Simulation summary

A sheet of Mo2S3Se (space group Pmc21) (1 layer) was studied in rVV10, where its computed minimum direct energy gap equals 1.555 eV. Within r²SCAN+D3(BJ)-ATM, CsZnInP2 (space group C2/m) is found to have a computed minimum direct energy gap of 1.345 eV. Within HSE12, the (001) surface of TlI3 (thallium triiodide) (space group Pnma) (4.8 Å film) is found to have a computed minimum direct energy gap of 3.125 eV. Within DFT-HSE06, Cu2InGaSe2Te2 (space group C2) is found to have a computed minimum direct energy gap of 1.010 eV.